Calculated properties

- strontium beryllium hafnium sulfide (Sr$_{2}$BeHfS$_{5}$) (Cmc2$_{1}$): r2SCAN shifted to the HSE06 gap computed onset–gap separation (E$_{onset}$ − E$_{gap}$) 0.79 eV, E$_{onset}$ (direct absorption, α = 10/μm) 3.63 eV, coefficient of direct absorption for 589 nm light 0.12 per μm, theoretical maximum power conversion efficiency of a 0.5 μm thick solar cell from direct absorption 9.6 %
- HgC$_{12}$N$_{6}$H$_{8}$Cl$_{2}$ (P$\bar{1}$): r2SCAN+rVV10 shifted to the HSE06 gap computed onset–gap separation (E$_{onset}$ − E$_{gap}$) 0.03 eV, E$_{onset}$ (direct absorption, α = 10/μm) 3.94 eV, coefficient of direct absorption for 589 nm light 0.00 per μm, theoretical maximum power conversion efficiency of a 0.5 μm thick solar cell from direct absorption 9.1 %
- strontium zinc bismuth antimonide (Sr$_{2}$ZnBiSb) (Cmc2$_{1}$): r2SCAN+rVV10 shifted to the HSE06 gap computed onset–gap separation (E$_{onset}$ − E$_{gap}$) 0.19 eV, E$_{onset}$ (direct absorption, α = 10/μm) 2.02 eV, coefficient of direct absorption for 589 nm light 13 per μm, theoretical maximum power conversion efficiency of a 0.5 μm thick solar cell from direct absorption 23.4 %
- Mg$_{2}$TeSe (P4/mmm): r2SCAN shifted to the HSE06 gap computed onset–gap separation (E$_{onset}$ − E$_{gap}$) 1.82 eV, E$_{onset}$ (direct absorption, α = 10/μm) 3.62 eV, coefficient of direct absorption for 589 nm light 0.23 per μm, theoretical maximum power conversion efficiency of a 0.5 μm thick solar cell from direct absorption 5.5 %
- VSb3(PO4)6 (P1): r2SCAN+U shifted to the HSE06 gap computed onset–gap separation (E$_{onset}$ − E$_{gap}$) 0.73 eV, E$_{onset}$ (direct absorption, α = 10/μm) 5.84 eV, coefficient of direct absorption for 589 nm light 0.00 per μm, theoretical maximum power conversion efficiency of a 0.5 μm thick solar cell from direct absorption 2.5 %
- zirconium tin sulfide (ZrSnS$_{4}$) (C2/m): r2SCAN+rVV10 shifted to the HSE06 gap computed onset–gap separation (E$_{onset}$ − E$_{gap}$) 0.89 eV, E$_{onset}$ (direct absorption, α = 10/μm) 2.27 eV, coefficient of direct absorption for 589 nm light 6.7 per μm, theoretical maximum power conversion efficiency of a 0.5 μm thick solar cell from direct absorption 11.9 %
- Rb2SrCeTe4 (P2/m): r2SCAN+rVV10 shifted to the HSE06 gap computed onset–gap separation (E$_{onset}$ − E$_{gap}$) 0.44 eV, E$_{onset}$ (direct absorption, α = 10/μm) 1.93 eV, coefficient of direct absorption for 589 nm light 25 per μm, theoretical maximum power conversion efficiency of a 0.5 μm thick solar cell from direct absorption 20.7 %
- barium strontium tungsten nitride (Ba$_{2}$SrWN$_{4}$) (Pmn2$_{1}$): r2SCAN shifted to the HSE06 gap computed onset–gap separation (E$_{onset}$ − E$_{gap}$) 0.61 eV, E$_{onset}$ (direct absorption, α = 10/μm) 3.42 eV, coefficient of direct absorption for 589 nm light 0.00 per μm, theoretical maximum power conversion efficiency of a 0.5 μm thick solar cell from direct absorption 3.8 %
- CuMgMn3O8 (C2/m): r2SCAN+U shifted to the HSE06 gap computed onset–gap separation (E$_{onset}$ − E$_{gap}$) 0.51 eV, E$_{onset}$ (direct absorption, α = 10/μm) 3.14 eV, coefficient of direct absorption for 589 nm light 0.00 per μm, theoretical maximum power conversion efficiency of a 0.5 μm thick solar cell from direct absorption 3.1 %
- MnAcIO$_{6}$ (P312): r2SCAN shifted to the HSE06 gap computed onset–gap separation (E$_{onset}$ − E$_{gap}$) 0.69 eV, E$_{onset}$ (direct absorption, α = 10/μm) 4.76 eV, coefficient of direct absorption for 589 nm light 0.00 per μm, theoretical maximum power conversion efficiency of a 0.5 μm thick solar cell from direct absorption 4.2 %
- lithium barium copper nitride (Li$_{7}$Ba$_{2}$CuN$_{4}$) (Imm2): r2SCAN shifted to the HSE06 gap computed onset–gap separation (E$_{onset}$ − E$_{gap}$) 0.06 eV, E$_{onset}$ (direct absorption, α = 10/μm) 2.49 eV, coefficient of direct absorption for 589 nm light 4.6 per μm, theoretical maximum power conversion efficiency of a 0.5 μm thick solar cell from direct absorption 31.2 %
- Rb2K2OI2 (I4/mmm): r2SCAN+rVV10 shifted to the HSE06 gap computed onset–gap separation (E$_{onset}$ − E$_{gap}$) 0.27 eV, E$_{onset}$ (direct absorption, α = 10/μm) 4.63 eV, coefficient of direct absorption for 589 nm light 0.00 per μm, theoretical maximum power conversion efficiency of a 0.5 μm thick solar cell from direct absorption 8.3 %
- Cs6SI2Cl2 (C2/m): r2SCAN+rVV10 shifted to the HSE06 gap computed onset–gap separation (E$_{onset}$ − E$_{gap}$) 0.06 eV, E$_{onset}$ (direct absorption, α = 10/μm) 3.32 eV, coefficient of direct absorption for 589 nm light 0.00 per μm, theoretical maximum power conversion efficiency of a 0.5 μm thick solar cell from direct absorption 5.7 %
- CaAg(SO4)2 (P-1): r2SCAN shifted to the HSE06 gap computed onset–gap separation (E$_{onset}$ − E$_{gap}$) 0.08 eV, E$_{onset}$ (direct absorption, α = 10/μm) 2.21 eV, coefficient of direct absorption for 589 nm light 0.00 per μm, theoretical maximum power conversion efficiency of a 0.5 μm thick solar cell from direct absorption 11.0 %
- thallium silver iodide (TlAgI$_{2}$) (I4/mcm): r2SCAN+rVV10 shifted to the HSE06 gap computed onset–gap separation (E$_{onset}$ − E$_{gap}$) 0.73 eV, E$_{onset}$ (direct absorption, α = 10/μm) 3.45 eV, coefficient of direct absorption for 589 nm light 0.018 per μm, theoretical maximum power conversion efficiency of a 0.5 μm thick solar cell from direct absorption 8.4 %
- Sr2Cu2TeSF2 (P4mm): r2SCAN shifted to the HSE06 gap computed onset–gap separation (E$_{onset}$ − E$_{gap}$) 0.11 eV, E$_{onset}$ (direct absorption, α = 10/μm) 3.64 eV, coefficient of direct absorption for 589 nm light 0.00 per μm, theoretical maximum power conversion efficiency of a 0.5 μm thick solar cell from direct absorption 13.4 %